{"formula": "initially bare Ge(100), with buckled dimers (p(2×2)), after adsorbing 1.6 S per nm²", "case": "1.28 nm² cell", "xc": "r2SCAN+rVV10", "remark": "a rebuilt layer, which a real surface needn't reach; this method missed its lab check on level shifts", "shift of the vacuum level from the unmodified surface (against the potential deep in the slab) [eV]": 0.09}